* elementary step Mo(C6H6)2* → Mo(C6H6)* + C6H6* on Mo(110) at an O precoverage of 11.4 nm⁻², slab cell with a surface area of 1.75 nm²: harmonic transition-state theory on r²SCAN+rVV10//rev-vdW-DF2 (remark: the same calculation in rev-vdW-DF2 missed its lab check on clean surfaces' barriers; the layer has a lower arrangement that the search missed; the path may rise further; only an estimate, as no saddle converged) log10 of the reactive sticking probability at 300 °C, assuming no blocking by the layer 0.0
* reaction Ir(MeCp)(cod)* → Ir(cyclo[CCH2CH2CHCHCH2CH2CH])(MeCp)* + H* on Ir(111) precovered with 5.0 O per nm², 1.61 nm² cell, cod: 1,5-cyclooctadiene: harmonic transition-state theory on r²SCAN+rVV10//rev-vdW-DF2 (remark: the same calculation in rev-vdW-DF2 missed its lab check on clean surfaces' barriers; any barrier to entering the layer is left out) log10 of the reactive sticking probability at 300 °C, assuming no blocking by the layer 0.0
* surface reaction H2O* → OH* + H* over Ru(0001) at a chd coverage of 1.9 per nm², 1.59 nm² cell, chd: 1,3-cyclohexadiene: harmonic transition-state theory on rev-vdW-DF2 (remark: this method missed its lab check on clean surfaces' barriers; any barrier to entering the layer is left out) log10 of the reactive sticking probability at 300 °C, assuming no blocking by the layer -2.2
* reaction Rh(cod)(Cp)* → Rh(Cp)* + cod* on Rh(211) precovered with 7.3 CO per nm², 1.78 nm² cell, cod: 1,5-cyclooctadiene: harmonic transition-state theory on RPBE//rev-vdW-DF2 (remark: the barrier may be far too high, as the path may not begin at the reactant's lowest pose; DFT didn't follow the whole path; may be too fast, as any rise to the separated fragments isn't counted) log10 of the reactive sticking probability at 300 °C, assuming no blocking by the layer -38.1